transition-state theory on HSE06-D3(BJ)//r2SCAN+rVV10 run on amorphous Si3N4 film surface with NH2 and NH site densities of 4.3 and 4.3 nm⁻², respectively, reaction N-H* + Ru(EtCp)(dmpd) → N-Ru(EtCp)* + Hdmpd (Ru(EtCp)(dmpd) = (2,4-dimethylpentadienyl)(ethylcyclopentadienyl)ruthenium) at a full inhibitor layer of acetic acid (bound by AcOH + NH2* → C2H3O2* + NH3; 4.3 per nm²), A = 1.16 nm², P = 10 Pa (remark: not checked against measurements; from a constrained structure, not a true saddle; its edge-sharing tetrahedra may be unusually reactive; one patch of a glass that a learned potential made; the slab has a lower form; with estimated vibrations) finished: lg(r_net / s⁻¹) per site, competing pathways excluded, T = 150 °C = -27.8, lg(r_net / s⁻¹) per site, competing pathways excluded, T = 250 °C = -22.6, lg(r_net / s⁻¹) per site, competing pathways excluded, T = 350 °C = -19.1
r²SCAN run on CoSi2 (Fm-3m, #225), Cu(Si) defect (remark: not checked against measurements) finished: solution energy of Cu relative to bulk Cu and bulk Si = 1.66 eV
HSE06 on r2SCAN+rVV10 geometries run on monolayer BN supported by a polar CuInP2Se6 monolayer, (√7×√7)R19° on (1×1), polar layer strained to fit, with BN on its Cu-free face and its dipole pointing away from that face (remark: not checked against measurements) finished: valence band maximum relative to the vacuum above (at K in the supercell's folded zone) = -6.424 eV, proportion of the valence-band-edge state localised in layer 1 from the bottom = 100 %, proportion of the valence-band-edge state localised in layer 2 from the bottom = 0.00 %, E_CBM − E_vac (top-side vacuum, Γ of the supercell BZ) = -4.673 eV, contribution of layer 1 from the bottom to the conduction band minimum = 100 %, contribution of layer 2 from the bottom to the conduction band minimum = 0.00 %
r2SCAN with semicore states run on a-InGaO (In:Ga = 1:1), In atom (bonded to 5 O at 2.04 to 2.16 Å) (the lower in coupling of 2 such), quenched structure 4, no defects (remark: such values missed their lab check, which had only other elements; a learned potential made the glass; the sign means little, as η is near 1) finished: C_Q(¹¹⁵In) = -192 MHz